First-principles data

At the r²SCAN level, tetragonal AgIn5 in No. 140 (1 GPa) shows a change in volume of -1.970 %.
At the r²SCAN level, monoclinic Y4GaInN6 in No. 12 shows a mean electron mass of 0.40 electron masses.
At the DFT-LDA level, monoclinic GeAsS3 in No. 12 (at the lattice parameters of SiAsS3) shows a calculated band gap of 1.02 eV.
At the r²SCAN level, B2 RuGa in No. 221 ((001) in-plane biaxial strain of -0.75%) shows a density of 10.58 g/cm³, a mean distance to the nearest neighbour of 2.592 Å, a shortest distance from Ga to its first shell of neighbours of 2.592 Å, a longest distance from Ga to its first shell of neighbours of 2.592 Å and a strain normal to the (001) plane of 0.816 %.
At the r²SCAN level, orthorhombic CaZrO3 in No. 38 shows an energy of formation of -3.50 eV per atom. In the lab, CaZrO3 (Pnma) shows a formation enthalpy of -1766.9 kJ/mol, or -3.6625 eV/atom (298 K).
According to GGA-PBEsol, rhombohedral BiRhF6 in No. 148 has an energy of formation of -1.97 eV per atom.
At the PET-OMat-S (machine-learned potential) level, cubic TeSe2 in No. 205 (remark: doubtful: it includes the strain energy of another functional's geometry) shows an energy relative to the P41212 structure of 85.92 meV/atom.
According to optB88-vdW, AlB2-type TaB2 in No. 191 (+3.6% uniaxial deformation along [11-20]) (remark: without LO-TO splitting) has a top optical phonon of 783 cm⁻¹.
According to r²SCAN, Ni8Ga in I4/mmm has a bulk modulus of 209 GPa.
According to MS-PBEl, Ge5Se7 in C2/m (remark: doubtful) has a density of states within about 0.4 eV of the Fermi level of 0.265 states/eV per atom.
At the DFT-LDA level, cubic MnNbZn4 in No. 216 shows a net moment of 0.12 μB per atom.
According to MACE-MPA-0 (machine-learned potential), orthorhombic BaCo2Si in No. 59 has an energy of formation of -0.23 eV per atom.